Computed values

Q: What does LAK ΔSCF on r2SCAN geometries give for a Ga atom (neighbours O at 1.85, 1.91 and 1.96 Å; H at 1.54 Å; nearest metal Zn at 3.19 Å; 1.54 Å from the defect) at interstitial H (charge -1; as H on metal; nearest metals Ga at 1.5 Å, Ga at 3.6 Å, Ga at 3.6 Å and Zn at 3.9 Å) in amorphous InGaZnO4 of low density (4.75 g/cm³) (remark: not checked against measurements; a learned potential made the glass; usually not the lowest form at this charge; without the cell's charged background, about 0.2 eV higher per unit of positive charge)?
A: The core-level Ga 2p binding-energy shift (relative to its element's mean in the defect-free film) is -0.10 eV.

Q: What does HSE06 ΔSCF on r2SCAN geometries give for a Ga atom (with a share of the trapped electrons; neighbours O at 1.89, 1.98 and 2.07 Å; nearest metal Ga at 2.64 Å; 1.42 Å from the defect) at an O vacancy (charge 0; the missing O was bonded to 3 Ga; nearest metals Ga at 1.4 Å, Ga at 1.6 Å, Ga at 2.3 Å, Zn at 3.2 Å and Ga at 3.3 Å) in amorphous Ga-Zn-O with Ga:Zn = 2:1 (remark: not checked against measurements; a learned potential made the glass)?
A: The core-level Ga 2p binding-energy shift (relative to its element's mean in the defect-free film) is -0.20 eV.

Q: What does HSE06 ΔSCF on r2SCAN geometries give for a Ga atom (neighbours O at 1.95, 1.97, 1.97, 1.98, 2.02 and 2.07 Å; nearest metal Ga at 2.84 Å; 3.64 Å from the defect) at an O vacancy (charge +2; the missing O was bonded to 1 In and 2 Ga; nearest metals In at 2.1 Å, Ga at 2.3 Å, Ga at 2.5 Å, Ga at 2.6 Å and Ga at 3.5 Å) in amorphous InGaZnO_x (In/Ga/Zn molar ratio 2/3/1) (remark: not checked against measurements; a learned potential made the glass; without the cell's charged background, about 0.2 eV higher per unit of positive charge)?
A: The core-level Ga 2p binding-energy shift (relative to its element's mean in the defect-free film) is -0.44 eV.

Q: What does HSE06 ΔSCF give for a Ga atom (bonded to 3 O at 1.76 to 1.91 Å and 1 N at 2.05 Å; bonded to the added N; 4.1 Å into the amorphous InGaZnO4 from the interface) at an O vacancy with added N (charge +3; spin moment 2 μB; 2.7 Å into the amorphous InGaZnO4 from the interface) in a stack of a-Al2O3/a-InGaZnO4 stack (remark: atoms' shifts narrowly missed their lab check; one small model of the interface; the mean of any spin-split line; includes a wider rearrangement of the stack; atoms move off their sites)?
A: The core-level Ga 2p binding-energy shift (relative to the mean line inside the amorphous InGaZnO4 without the defect) is 0.85 eV.

Task: estimate the HSE06 ΔSCF on r2SCAN geometries result for a Ga atom (neighbours O at 1.84, 1.86, 1.88, 2.00 and 2.24 Å; nearest metal In at 2.83 Å) in amorphous InGaZnO_x (In/Ga/Zn molar ratio 2/2/1) (defect-free, melt-quenched sample 1) (remark: not checked against measurements; a learned potential made the glass).
Answer: core-level Ga 2p binding-energy shift (relative to its element's mean in the defect-free film) -0.09 eV

Task: estimate the HSE06 ΔSCF on r2SCAN geometries result for a Ga atom (neighbours O at 1.86, 1.86, 1.87 and 1.90 Å; nearest metal Ga at 2.85 Å) in amorphous Ga2O3 (defect-free, quenched sample 3) (remark: not checked against measurements; a learned potential made the glass).
Answer: core-level Ga 2p binding-energy shift (relative to its element's mean in the defect-free film) 0.22 eV

Q: What does r2SCAN ΔSCF give for a Ga atom (neighbours O at 1.81, 1.84, 1.93 and 2.14 Å; H at 1.72 Å; nearest metal Ga at 2.78 Å; 1.72 Å from the defect) at an O vacancy holding one H (charge +1; as H on metal; the missing O was bonded to 4 Ga; nearest metals Ga at 1.8 Å, Ga at 2.0 Å, Ga at 2.2 Å, Ga at 2.2 Å and Ga at 3.3 Å) in amorphous In-Ga-O with In:Ga = 1:2 (remark: not checked against measurements; a learned potential made the glass; without the cell's charged background, about 0.2 eV higher per unit of positive charge)?
A: The core-level Ga 2p binding-energy shift (relative to its element's mean in the defect-free film) is 0.03 eV.

Task: estimate the LAK ΔSCF on r2SCAN geometries result for a Ga atom (with a share of the trapped electrons; neighbours O at 1.90, 1.90, 2.00 and 2.16 Å; nearest metal In at 2.65 Å; 3.3 Å from the defect) at interstitial H (charge -1; as a hydroxyl; nearest metals Ga at 2.5 Å, Ga at 2.5 Å, Ga at 2.5 Å, In at 2.5 Å and Ga at 3.1 Å) in amorphous In-Ga-O with In:Ga = 1:1 (remark: not checked against measurements; a learned potential made the glass; metals trap two of the electrons, and in HSE06 such forms are almost never as stable as charge +1; includes a lasting rearrangement of the glass; without the cell's charged background, about 0.2 eV higher per unit of positive charge).
Answer: core-level Ga 2p binding-energy shift (relative to its element's mean in the defect-free film) -0.38 eV

Task: estimate the r2SCAN ΔSCF result for the metal atom (of those within 4 Å) whose 1s level changes most at an O vacancy (charge +2) in amorphous Ga-Zn-O with Ga:Zn = 5:1 (remark: not checked against measurements; a learned potential made the glass; without the cell's charged background, about 0.2 eV higher per unit of positive charge; some sites include a lasting rearrangement of the glass).
Answer: core-level Ga 2p binding-energy shift (relative to its element's mean in the defect-free film, mean over 7 sites where that is Ga) 0.64 eV, core-level Ga 2p binding-energy shift (relative to its element's mean in the defect-free film, lowest of 7 sites where that is Ga) -0.20 eV and core-level Ga 2p binding-energy shift (relative to its element's mean in the defect-free film, highest of 7 sites where that is Ga) 1.16 eV

Q: What does r2SCAN ΔSCF give for a Ga atom (with a share of the trapped electrons; neighbours O at 1.87, 1.91 and 1.92 Å; nearest metal In at 2.67 Å; 1.65 Å from the defect) at an O vacancy (charge 0; the missing O was bonded to 1 In and 1 Ga; nearest metals Ga at 1.6 Å, In at 1.7 Å, Ga at 2.8 Å, Zn at 3.0 Å and Ga at 3.7 Å) in amorphous InGaZnO_x (In/Ga/Zn molar ratio 1/4/1) (remark: not checked against measurements; a learned potential made the glass)?
A: The core-level Ga 2p binding-energy shift (relative to its element's mean in the defect-free film) is -0.36 eV.

Q: What does LAK ΔSCF on r2SCAN geometries give for a random atom in amorphous In-Ga-O with In:Ga = 3:1 (non-defective) (remark: not checked against measurements; a learned potential made the glass)?
A: The core-level Ga 2p binding-energy shift (relative to its element's mean in the defect-free film, mean over 8 sites) is -0.08 eV, the core-level Ga 2p binding-energy shift (relative to its element's mean in the defect-free film, lowest of 8 sites) is -0.37 eV, the core-level Ga 2p binding-energy shift (relative to its element's mean in the defect-free film, highest of 8 sites) is 0.29 eV, the scatter (1σ) of the core-level Ga 2p binding-energy shift (over 8 sites) is 0.23 eV, the core-level Ga 2p binding-energy shift (relative to its element's mean in the defect-free film, mean over the 5 sites where it's bonded to 4 O) is -0.03 eV and the core-level Ga 2p binding-energy shift (relative to its element's mean in the defect-free film, mean over the 3 sites where it's bonded to 5 O) is -0.16 eV.

Q: What does LAK ΔSCF on r2SCAN geometries give for a Ga atom (neighbours O at 1.81, 1.87 and 1.93 Å; H at 1.56 Å; nearest metal Zn at 2.87 Å; 1.56 Å from the defect) at an O vacancy holding one H (charge +1; as H on metal; the missing O was bonded to 1 In, 1 Ga and 1 Zn; nearest metals Ga at 1.9 Å, Zn at 2.3 Å, In at 2.6 Å, Zn at 3.0 Å and In at 3.5 Å) in amorphous InGaZnO_x (In/Ga/Zn molar ratio 4/2/3) (remark: not checked against measurements; a learned potential made the glass; without the cell's charged background, about 0.2 eV higher per unit of positive charge)?
A: The core-level Ga 2p binding-energy shift (relative to its element's mean in the defect-free film) is 0.22 eV.

Task: estimate the HSE06 ΔSCF result for a Ga atom (bonded to 5 O at 1.79 to 2.21 Å; 1.0 Å into the amorphous InGaZn4O7 from the interface) in a stack of a-Al2O3/a-InGaZn4O7 stack (remark: atoms' shifts narrowly missed their lab check; one small model of the interface).
Answer: core-level Ga 2p binding-energy shift (relative to the mean line inside the amorphous InGaZn4O7) -0.20 eV

Q: What does r2SCAN ΔSCF give for a Ga atom (neighbours O at 1.83, 1.91, 1.99, 2.03 and 2.20 Å; nearest metal Zn at 2.98 Å; 2.49 Å from the defect) at an O vacancy (charge +2; the missing O was bonded to 1 In, 1 Ga and 2 Zn; nearest metals Zn at 1.7 Å, In at 2.3 Å, Ga at 2.5 Å, Zn at 3.1 Å and Zn at 3.3 Å) in amorphous In-Ga-Zn oxide (In:Ga:Zn = 1:1:2) (remark: not checked against measurements; a learned potential made the glass; includes a lasting rearrangement of the glass; without the cell's charged background, about 0.2 eV higher per unit of positive charge)?
A: The core-level Ga 2p binding-energy shift (relative to its element's mean in the defect-free film) is 0.33 eV.

Task: estimate the LAK ΔSCF on r2SCAN geometries result for a Ga atom (neighbours O at 1.87, 1.89 and 1.90 Å; H at 1.56 Å; nearest metal Ga at 2.93 Å; 1.56 Å from the defect) at an O vacancy holding two H (charge +2; as one H on metal and a hydroxyl; the missing O was bonded to 1 In, 1 Ga and 2 Zn; nearest metals Ga at 1.7 Å, Zn at 2.1 Å, Zn at 2.3 Å, In at 2.8 Å and Ga at 3.5 Å) in amorphous InGaZnO_x (In/Ga/Zn molar ratio 1/3/2) (remark: not checked against measurements; a learned potential made the glass; without the cell's charged background, about 0.2 eV higher per unit of positive charge).
Answer: core-level Ga 2p binding-energy shift (relative to its element's mean in the defect-free film) 0.77 eV